AgAuGa₂S₈ (space group P1̄) / DFT (r2SCAN) / D_calc 4.955 g/cc / mean nearest-neighbour (NN) spacing 2.262 Å / lattice parameter a 6.005 Å / lattice constant b 6.179 Å / length of lattice vector c 7.281 Å / mean distance between the S site and its first-shell neighbors 2.648 Å
Cd₄SnSe₅ (space group I4/mmm), uniaxial strain ε = +1.5% along [110] / DFT (r2SCAN) / DOS near EF (about ±0.2 eV) 0.117 states/eV per atom / strain energy per atom 1.131 meV per atom / uniaxial tensile stress (negative in compression) 1.232 GPa
silver metavanadate (space group R3̄) / DFT (r2SCAN) / ΔEf -1.86 eV atom⁻¹
Pb2In2O5 (space group Immm) / hybrid DFT (HSE06) (remark: doubtful: it includes the strain energy of another functional's geometry) / ΔEf -0.91 eV atom⁻¹
CsTlCd₂Sb₂ (space group P3̄m1) / DFT (PBEsol) / min. optical phonon freq. at Γ (imag. as negative) 44.46 cm⁻¹
B2 RhAl (space group Pm-3m), +2% biaxial strain in the (110) plane, other dimensions held / DFT (PBEsol) / DOS near EF (about ±0.2 eV) 0.351 states/eV per atom / Fermi velocity averaged over the Fermi surface 4.887 10⁵ m/s / strain energy per atom 14.70 meV per atom / mean biaxial stress (tension positive) 8.630 GPa
Ru₉Ni (space group P6̄m2), -3.6% equibiaxial strain in (0001) / hybrid DFT (HSE06) / theoretical bandgap 0.00 eV
BaZrHf2O7 (space group C2), on the lattice of BaZrTi2O7 / hybrid DFT (HSE06) / theoretical minimum direct energy gap 5.739 eV
AlB2-type chromium diboride, (0001)-plane biaxial strain: +3%, cell clamped out of plane / DFT (PBEsol) / min. optical phonon freq. at Γ (imag. as negative) 384.6 cm⁻¹
LiSmPd₂P₂ (space group P3̄m1) / PBEsol+DMFT / largest long-lived d-shell local moment in the paramagnetic state 0.028 μ_B / max. d-shell μ_inst 0.761 μ_B / effective mass enhancement 1.018
Si₇C₆Ge (space group R3m), at p = 2 GPa / DFT (LDA) / average volume per atom 11.4 Å3/atom
K₄Mg₄As₂BiSb (space group I4mm) / DFT (r2SCAN) / theoretical bandgap 1.37 eV
Mn₂Ta₂CSi₂ (space group I4/mmm) / DFT (PBEsol) (remark: without LO-TO splitting) / ω_max(Γ) 758 cm⁻¹
Zr₁₀PdPt (space group C2/m) / DFT (PBEsol) / bulk modulus 114 GPa
C₁₈H₁₄O₂Se₂ (space group P1̄), at p = 4 GPa / BEEF-vdW / average volume per atom 9.6 Å3/atom
zircon-type ScVO4 (space group I41/amd), +1% biaxial strain in the (001) plane / DFT (PBEsol) / strain energy per atom 1.816 meV per atom / mean biaxial stress (tension positive) 2.633 GPa